DFT results

Ba3ZnON2 in P4/mmm / r2SCAN shifted to the HSE06 gap / ordinary refractive index at 589 nm 2.29 / n (E ∥ c, λ = 589 nm) 2.63
trigonal indium chromium vanadium fluoride InCrVF6 in P312 / r2SCAN+U shifted to the HSE06 gap / ordinary refractive index at 589 nm 1.77 / n (E ∥ c, λ = 589 nm) 1.68
SrSi7N10 in Pc / r2SCAN shifted to the HSE06 gap / n(589 nm) at 27° from c 1.97 / n_b(589 nm) 1.97 / principal refractive index at 589 nm (11° from a) 1.99
Cs2CeI2Br4 in I4/mmm / r2SCAN+rVV10 shifted to the HSE06 gap / ordinary refractive index at 589 nm 2.07 / n (E ∥ c, λ = 589 nm) 2.24
Rb3VO3Se in R3c / r2SCAN+rVV10 shifted to the HSE06 gap / ordinary refractive index at 589 nm 1.84 / n (E ∥ c, λ = 589 nm) 1.94
monoclinic cesium protactinium uranium arsenide Cs3Pa2UAs6 in C2/m / r2SCAN+rVV10 shifted to the HSE06 gap / index of refraction at 589 nm for light polarized perpendicular to the ab-plane 3.25 / n_b(589 nm) 4.02 / index of refraction along a at a wavelength of 589 nm 4.01
triclinic C12H10N2O3 in P-1 / r2SCAN+rVV10 shifted to the HSE06 gap / principal refractive index at 589 nm (axis close to the bc-plane normal) 1.55 / n(589 nm) at 24° from c 2.00 / n(589 nm) at 20° from the b axis 2.08
tetragonal sodium silver europium fluoride NaAg2EuF8 in I422 / r2SCAN shifted to the HSE06 gap / ordinary refractive index at 589 nm 1.65 / n (E ∥ c, λ = 589 nm) 1.75
Bi4Po3S3 in R3m / r2SCAN+rVV10 shifted to the HSE06 gap / ordinary refractive index at 589 nm 5.71 / n (E ∥ c, λ = 589 nm) 5.29
Ba2AgCuSe2F2 in P-4m2 / r2SCAN shifted to the HSE06 gap / ordinary refractive index at 589 nm 2.49 / n (E ∥ c, λ = 589 nm) 2.33
triclinic ZnTiO3 (zinc metatitanate) in P-1 / r2SCAN shifted to the HSE06 gap / n(589 nm) at 34° from c 1.86 / principal refractive index at 589 nm (39° from a) 1.91 / n(589 nm) at 52° from the b axis 2.03
monoclinic cerium beryllium sulfide Ce2BeS4 in P2_1/m / r2SCAN shifted to the HSE06 gap / n(589 nm) at 31° from the b axis 2.53 / principal refractive index at 589 nm (29° from a) 2.58 / n(589 nm) at 13° from c 2.77
Sr2VN3 in Cmcm / r2SCAN shifted to the HSE06 gap / index of refraction along a at a wavelength of 589 nm 2.77 / n_b(589 nm) 2.79 / n (E ∥ c, λ = 589 nm) 3.13
trigonal cerium iron bromide CeFeBr6 in P-31m / r2SCAN+U+rVV10 shifted to the HSE06 gap / ordinary refractive index at 589 nm 2.24 / n (E ∥ c, λ = 589 nm) 3.02
monoclinic cesium neptunium chloride Cs3NpCl6 in C2/m / r2SCAN+rVV10 shifted to the HSE06 gap / n_b(589 nm) 1.61 / n(589 nm) at 60° from c 1.62 / principal refractive index at 589 nm (30° from a) 1.63
Sn4SeS3 in Pm / r2SCAN+rVV10 shifted to the HSE06 gap / principal refractive index at 589 nm (3° from a) 4.22 / n_b(589 nm) 4.86 / RI at 589 nm (close to the ab-plane normal) 5.24